Calculated properties

Within r²SCAN ΔSCF on r²SCAN+rVV10 geometries, a C atom (bonded to 3 H and Ga; one of 3 alike) of intact adsorbed GaMe3 on adsorbate-free Ge(100) with buckled Ge-Ge dimers in a p(2×2) arrangement (adsorbed at an areal density of 0.78/nm²) (remark: its lab check passed, but had no case like this; at best metastable, as a reacted form is lower) is found to have a C 1s binding energy (referenced to the vacuum level of the adsorbate-free surface, calibrated to one measured line) of 287.39 eV.
Within HSE06 ΔSCF on r²SCAN geometries, the O atom (of those within 4 Å) whose 1s level changes most at an O vacancy holding one H (charge -1; with two electrons trapped on metals) in amorphous In-Ga oxide (In:Ga = 1:1) (remark: not checked against measurements; a learned potential made the glass; without the cell's charged background, about 0.2 eV higher per unit of positive charge; some sites may ionize in a larger cell; some sites aren't minima in HSE06; some sites include a lasting rearrangement of the glass; most sites are probably less stable than at charge +1) is found to have an average O 1s binding energy shift of 33 sites with respect to the O average in the defect-free film of -0.38 eV, a lowest O 1s core-level shift among 33 sites, relative to the mean O 1s binding energy of the defect-free film of -1.39 eV, an O 1s binding energy minus its mean over O atoms in the defect-free film, highest of 33 sites of 1.27 eV, an O 1s core-level shift (CLS) from the mean O 1s binding energy of the defect-free film, averaged over the 10 sites with 2 In and 1 Ga nearest neighbours of -0.52 eV, an avg. ΔBE(O 1s) (4 sites bonded to 3 In, vs. mean O BE of the defect-free film) of -0.94 eV and an O 1s core-level shift (CLS) from the mean O 1s binding energy of the defect-free film, averaged over the 6 sites with 3 In and 1 Ga nearest neighbours of -0.36 eV.
Within ωB97X-D3(BJ), gaseous Al(NHSi(OSiH3)3)(CH3)2 is found to have a μ of 0.85 D.
Within LAK on r²SCAN geometries, an O atom (bonded to 4 In; 3.73 Å from the defect) at interstitial H (charge -1; as a hydroxyl; nearest metals In at 2.4 Å, In at 2.5 Å, In at 2.5 Å, In at 2.6 Å and Ga at 3.0 Å) in amorphous InGaO_x (In/Ga = 2/1) (remark: such values missed their lab check; a learned potential made the glass; metals trap two of the electrons, and in HSE06 such forms are almost never as stable as charge +1; includes a lasting rearrangement of the glass; the sign means little, as η is near 1) is found to have a ¹⁷O quadrupolar coupling constant C_Q of 1.25 MHz.
NH2 on CH2CHCH2/Mo(321) at a precoverage of 2.7 CH2CHCH2/nm² (simulation cell of 1.11 nm² in the surface plane) was studied in rev-vdW-DF2 (remark: this method missed its lab check on clean surfaces), where its formation energy w.r.t. NH3(g) + H2(g) equals -1.39 eV and its adsorption energy relative to that on the clean surface (positive = destabilized) equals 0.33 eV.
Within r2SCAN meta-GGA, an O atom (bonded to 2 Ga and 1 Zn; 3.05 Å from the defect) at an O vacancy (charge +2; the missing O was bonded to 3 Ga; nearest metals Ga at 2.3 Å, Ga at 2.3 Å, Ga at 2.9 Å, Zn at 3.0 Å and Ga at 3.0 Å) in amorphous phase of In-Ga-Zn-O with 1:4:1 cation stoichiometry (remark: not checked against measurements; a learned potential made the glass; includes a lasting rearrangement of the glass; without the cell's charged background, about 0.2 eV higher per unit of positive charge; with the core hole its sign may differ) is found to have a ΔEB(O 1s, initial state) with respect to the pristine-film O average of 0.21 eV and an initial-state O 1s core-level binding energy shift relative to the same atom in the defect-free structure of -0.09 eV.
gaseous RuCp(CO) (name: carbonyl(cyclopentadienyl)ruthenium) was studied in G0W0@ωB97X-D3(BJ)//ωB97X-D3(BJ) (remark: not checked against measurements), where its binding energy of occupied level 13, counted from the highest, with levels of like energy grouped equals 14.8 eV, its binding energy of occupied level 14, counted from the highest, with levels of like energy grouped equals 17.8 eV, its binding energy of occupied level 15, counted from the highest, with levels of like energy grouped equals 17.9 eV, its binding energy of occupied level 16, counted from the highest, with levels of like energy grouped equals 18.2 eV, its binding energy of occupied level 17, counted from the highest, with levels of like energy grouped equals 22.8 eV and its binding energy of occupied level 18, counted from the highest, with levels of like energy grouped equals 27.1 eV.
The reaction B-O + H2 → B-H + H-O of one molecule with one B-O bond in BSG (Si30B8O72, B:Si = 4:15) (at the bond with the most stable TS found) was studied in r²SCAN+rVV10 (remark: barely checked against measurements; the glass is a bond-switching model; probably about 0.2 eV too low, to judge by coupled cluster on molecules), where its barrier height from the molecule's lowest-energy configuration adjacent to the bond equals 1.86 eV.
Within r2SCAN meta-GGA, the Ar interstitial (Ar(i)) in theta-Al2O3 (space group C2/m) (at the global minimum of its migration energy profile) (remark: not checked against measurements) is found to have a minimum principal component of the elastic dipole tensor for q = 0 (positive = expansive) of 16.2 eV, a middle principal value of the elastic dipole tensor Pij at q = 0 (positive = expands the crystal) of 24.4 eV and a largest eigenvalue of the defect force-dipole tensor at charge 0 (positive when the defect expands the lattice) of 27.9 eV.
o-Hf0.5Zr0.5O2 (Pca2₁, polar) ((101) film, 0% biaxial strain, Hf16Zr16O64 SQS cell, homogeneous polarization switching via the tetragonal phase) was studied in DFT (PBEsol) (remark: the same calculation in r2SCAN+rVV10 missed its lab check; real films switch at far lower fields), where its intrinsic Ec from the steepest slope of the path (forward) equals 14.6 MV/cm and its backward intrinsic coercive field (maximum-slope estimate from the switching path) equals 14.6 MV/cm.
Within HSE06 hybrid DFT, W on the Hf site (W(Hf)) in HfZrO4 (space group Pc) (polar orthorhombic phase, Hf and Zr in alternate (001) planes, charge +1, spin 1/2, about C1 symmetry, nucleus: Zr with 7 O at 2.02 to 2.27 Å, 3.42 Å from the atom with the most spin) (remark: hardly checked against measurements for such a metal; the isotropic part is numerically unsure by about 3 MHz; the isotropic part lacks core polarization) is found to have a ⁹¹Zr isotropic hyperfine coupling constant of -6.96 MHz.
Within r2SCAN meta-GGA, Si (Fd-3m) with In on 0.781% of the Si sites (3.9×10²⁰ cm⁻³) (periodic array of neutral dopants, at the undoped r2SCAN lattice, no spin-orbit coupling) (remark: not checked against measurements) is found to have a valence band maximum minus Fermi energy for the pristine crystal with an equal number of holes in the rigid-band picture of 0.164 eV and a Fermi-level DOS of the undoped crystal in the rigid-band approximation (RBA) at the same hole density p of 3.6e+21 per eV per cm³.
Within HSE06 hybrid DFT, the N–vacancy complex (N(C)–V(Si)) in zinc-blende SiC (3C structure, net charge -1, electron spin 1, approximate point group C3v) is found to have a summed spin population Σρ(C) of 1.92 electrons, a summed spin population Σρ(N) of 0.00 electrons and a summed spin population Σρ(Si) of 0.08 electrons.
Vanadium (V, which isn't a vacancy) on Y's site in cubic Y2O3 (space group Ia-3) (charge -1, spin 3/2, on the Y site with 6 O at a mean 2.28 Å, about S6 symmetry, nucleus: V with 6 O at 2.27 Å, part of the defect and with the most spin) was studied in DD-PBE0 on HSE06 geometries (remark: not checked against measurements), where its ⁵¹V nuclear quadrupole coupling constant (NQCC) equals -0.70 MHz.
As on the O site (As(O)) in alpha-Ga2O3 (q = +5, As relaxed into a vacancy–As_i-like complex, phonon–electron scattering omitted, n_def = 1 × 10^20 cm^-3) was studied in PBEsol (partly with r²SCAN force constants) + T-matrix and Boltzmann transport (remark: the same calculation in r2SCAN missed its lab check on dopants that give free carriers; the defect's scattering is probably a little low), where its κ_lat perpendicular to c at 300 K equals 8.05 W/m·K and its κL ∥ c at 300 K equals 9.15 W/m·K.
the reaction Ir(EtCp)(cod)* → Ir(cyclo[CCH2CH2CHCHCH2CH2CH])(EtCp)* + H* on Ir(211) precovered with 7.7 O per nm² (1.82 nm² cell, cod: 1,5-cyclooctadiene) was studied in RPBE//rev-vdW-DF2 (remark: the barrier may be too high, as the path starts above the reactants' lowest state; the clean surface was searched harder than the layer; it binds differently on the clean surface), where its change in apparent activation energy relative to the clean surface, both measured from the gas phase equals 3.10 eV.